Simulation summary

substitutional nitrogen impurity (N_O) in low-density (4.75 g cm⁻³) amorphous InGaZnO4, in place of an O atom that had three In nearest neighbors at 2.11, 2.14 and 2.26 Å | HSE06 (remark: a learned potential made the glass; not checked against measurements, and a related check on crystals missed; one site in one model) | reaction energy for filling the oxygen vacancy with ½N2 (charge state 0 → -1, Fermi level at the CBM, negative if favorable) 0.93 eV | reaction energy for filling the oxygen vacancy with ½N2 (charge state +2 → -1, Fermi level at the CBM, negative if favorable) -0.11 eV
F_O in amorphous In-Ga-Zn-O (In:Ga:Zn = 1:3:2), parent site O, CN = 3: Ga (1.84 Å), Zn (1.88 Å), In (2.22 Å) | HSE06 (relaxed in HSE06) (remark: a learned potential made the glass; not checked against measurements; one site in one model) | reaction energy for filling the oxygen vacancy with ½F2 (charge state 0 → +1, Fermi level at the CBM, negative if favorable) -4.08 eV | reaction energy for filling the oxygen vacancy with ½F2 (charge state +2 → +1, Fermi level at the CBM, negative if favorable) -5.01 eV
N on O's site in amorphous In-Ga oxide (In:Ga = 1:1), at an O site originally bonded to Ga at 1.81 Å, In at 2.05 Å, In at 2.21 Å | HISS (remark: a learned potential made the glass; not checked against measurements, and a related check on crystals missed; one site in one model) | reaction energy for filling the oxygen vacancy with ½N2 (charge state 0 → -1, Fermi level at the CBM, negative if favorable) 0.55 eV | reaction energy for filling the oxygen vacancy with ½N2 (charge state +2 → -1, Fermi level at the CBM, negative if favorable) -0.12 eV
one F atom replacing one O atom in a-In2O3, in place of an O atom that had three In nearest neighbors at 2.09, 2.10 and 2.17 Å | HSE06 (remark: a learned potential made the glass; not checked against measurements; one site in one model) | reaction energy for filling the oxygen vacancy with ½F2 (charge state 0 → +1, Fermi level at the CBM, negative if favorable) -5.14 eV | reaction energy for filling the oxygen vacancy with ½F2 (charge state +2 → +1, Fermi level at the CBM, negative if favorable) -4.29 eV
N on O's site in amorphous In-Ga oxide (In:Ga = 3:1), at an O site originally bonded to Ga at 1.89 Å, Ga at 1.98 Å, In at 2.15 Å, In at 2.45 Å | HSE06 (remark: a learned potential made the glass; not checked against measurements, and a related check on crystals missed; one site in one model) | reaction energy for filling the oxygen vacancy with ½N2 (charge state 0 → -1, Fermi level at the CBM, negative if favorable) 0.09 eV | reaction energy for filling the oxygen vacancy with ½N2 (charge state +2 → -1, Fermi level at the CBM, negative if favorable) 1.74 eV
Cl on O's site in amorphous In-Ga-Zn oxide (In:Ga:Zn = 1:3:6), at an O site originally bonded to Ga at 1.82 Å, Ga at 1.83 Å, Zn at 1.98 Å | DD-PBE0 (remark: a learned potential made the glass; not checked against measurements; one site in one model) | reaction energy for filling the oxygen vacancy with ½Cl2 (charge state 0 → +1, Fermi level at the CBM, negative if favorable) -0.18 eV | reaction energy for filling the oxygen vacancy with ½Cl2 (charge state +2 → +1, Fermi level at the CBM, negative if favorable) -2.51 eV
Cl_O in amorphous In-Ga oxide (In:Ga = 1:2), O site, d(Ga–O) = 1.84, 1.88 Å and d(In–O) = 2.17 Å in the defect-free cell | r²SCAN (remark: a learned potential made the glass; not checked against measurements; one site in one model) | reaction energy for filling the oxygen vacancy with ½Cl2 (charge state 0 → +1, Fermi level at the CBM, negative if favorable) -2.35 eV | reaction energy for filling the oxygen vacancy with ½Cl2 (charge state +2 → +1, Fermi level at the CBM, negative if favorable) -0.74 eV
Cl_O in amorphous In-Zn oxide (In:Zn = 1:3), original O-site coordination: 1 Zn + 3 In at 2.02, 2.11, 2.11 and 2.45 Å, respectively | r²SCAN (remark: a learned potential made the glass; not checked against measurements; one site in one model) | reaction energy for filling the oxygen vacancy with ½Cl2 (charge state 0 → +1, Fermi level at the CBM, negative if favorable) -1.97 eV | reaction energy for filling the oxygen vacancy with ½Cl2 (charge state +2 → +1, Fermi level at the CBM, negative if favorable) -0.69 eV
Cl_O in amorphous In-Ga-Zn-O (In:Ga:Zn = 1:4:1), in place of an O atom that had three Ga nearest neighbors at 1.83, 1.92 and 2.15 Å | r²SCAN (remark: a learned potential made the glass; not checked against measurements; one site in one model) | reaction energy for filling the oxygen vacancy with ½Cl2 (charge state 0 → +1, Fermi level at the CBM, negative if favorable) -2.17 eV | reaction energy for filling the oxygen vacancy with ½Cl2 (charge state +2 → +1, Fermi level at the CBM, negative if favorable) -2.07 eV
Cl_O in amorphous In-Ga-Zn-O (In:Ga:Zn = 10:1:1), oxygen site, nearest neighbors in the defect-free cell: Zn 1.97 Å, In 2.13 Å, Ga 2.15 Å, In 2.21 Å | HSE06 (remark: a learned potential made the glass; not checked against measurements; one site in one model) | reaction energy for filling the oxygen vacancy with ½Cl2 (charge state +2 → +1, Fermi level at the CBM, negative if favorable) -1.35 eV
Cl_O in amorphous Ga-Zn oxide (Ga:Zn = 1:2), O site, d(Ga–O) = 1.83, 1.85 Å and d(Zn–O) = 1.99 Å in the defect-free cell | DD-PBE0 (remark: a learned potential made the glass; not checked against measurements; one site in one model; includes a lasting rearrangement of the glass) | reaction energy for filling the oxygen vacancy with ½Cl2 (charge state 0 → +1, Fermi level at the CBM, negative if favorable) -1.21 eV | reaction energy for filling the oxygen vacancy with ½Cl2 (charge state +2 → +1, Fermi level at the CBM, negative if favorable) -3.80 eV
F_O in amorphous In-Ga-Zn-O (In:Ga:Zn = 4:1:1), site average | DD-PBE0 (remark: a learned potential made the glass; not checked against measurements; the sites that gave a value needn't be typical) | reaction energy for filling the oxygen vacancy with ½F2 (charge state 0 → +1, Fermi level at the CBM, negative if favorable) -4.43 eV | reaction energy for filling the oxygen vacancy with ½F2 (charge state +2 → +1, Fermi level at the CBM, negative if favorable) -4.35 eV
N_O in amorphous In-Ga-Zn-O (In:Ga:Zn = 1:1:2), O site, d(Ga–O) = 1.86, 1.88 Å and d(Zn–O) = 1.99 Å in the defect-free cell | r²SCAN (remark: a learned potential made the glass; not checked against measurements, and a related check on crystals missed; one site in one model) | reaction energy for filling the oxygen vacancy with ½N2 (charge state 0 → -1, Fermi level at the CBM, negative if favorable) 0.05 eV | reaction energy for filling the oxygen vacancy with ½N2 (charge state +2 → -1, Fermi level at the CBM, negative if favorable) -0.11 eV
N_O in amorphous In-Zn oxide (In:Zn = 2:1), at an O position whose bonds measured 1.96 and 2.04 Å to Zn and 2.13 and 2.20 Å to In before the defect was created | r²SCAN (remark: a learned potential made the glass; not checked against measurements, and a related check on crystals missed; one site in one model) | reaction energy for filling the oxygen vacancy with ½N2 (charge state 0 → -1, Fermi level at the CBM, negative if favorable) 0.92 eV | reaction energy for filling the oxygen vacancy with ½N2 (charge state +2 → -1, Fermi level at the CBM, negative if favorable) 2.01 eV
F_O in amorphous Ga-Zn oxide (Ga:Zn = 1:5), O site, d(Ga–O) = 1.82, 1.84 Å and d(Zn–O) = 1.98 Å in the defect-free cell | HSE06 (remark: a learned potential made the glass; not checked against measurements; one site in one model) | reaction energy for filling the oxygen vacancy with ½F2 (charge state 0 → +1, Fermi level at the CBM, negative if favorable) -4.11 eV | reaction energy for filling the oxygen vacancy with ½F2 (charge state +2 → +1, Fermi level at the CBM, negative if favorable) -4.39 eV
F_O in amorphous In-Ga-Zn-O (In:Ga:Zn = 4:2:3), site average | HISS (remark: a learned potential made the glass; not checked against measurements) | reaction energy for filling the oxygen vacancy with ½F2 (charge state 0 → +1, Fermi level at the CBM, negative if favorable) -4.64 eV